DFT results

HSE06@PBE predicts that a sheet of Bi4Sb2Te3S6 (remark: doubtful) has a CBM depth below vacuum of 4.60 eV. GGA-PBEsol predicts that the (100) surface plane of AsTa (#109) (slab thickness = 3.5 Å) has a CBM depth below vacuum of 4.85 eV. HSE06@PBE gives a 2D form of rhombohedral Bi2Se3 (layer number N = 1) a CBM depth below vacuum of 4.80 eV. LDA predicts that the (11-20) surface of ScAlN2 (P-6m2) (3.5 Å film) has a CBM depth below vacuum of 2.77 eV. Measurements on the (110) surface of GaSb (F-43m) find an electron affinity of 4.06 eV (single crystal, (110) face, photoelectric threshold minus gap). GGA-PBE predicts that the (110) surface plane of cubic GaSb (slab thickness = 17.1 Å) has a CBM depth below vacuum of 3.86 eV. Experimentally, BN (cubic, F-43m) has an electron affinity of -0.3 eV. GGA-PBE gives the (10-10) surface plane of w-BN (slab thickness = 6.6 Å) a CBM depth below vacuum of 1.32 eV. HSE06@PBE gives a film, in (11-20) orientation, of AlAs3Ga2 (~8 Å slab cut parallel to the {110} planes of the cubic parent structure) a CBM depth below vacuum of 3.83 eV. LDA gives a film, in (110) orientation, of MgO (thickness ≈ 8 Å) a CBM depth below vacuum of 2.89 eV.